The (110) surface of Ir5ZnAl4 [P4/mmm, No. 123] (8.4 Å thin film) was studied in hybrid DFT (HSE06) (remark: doubtful: it includes the strain energy of another functional's geometry), where its surface energy equals 2.5 J/m².
Within DFT (r2SCAN), the (10-10) surface of SrPd2In [P63/mmc, No. 194] (11.9 Å thin film) is found to have a surface energy of 1.1 J/m².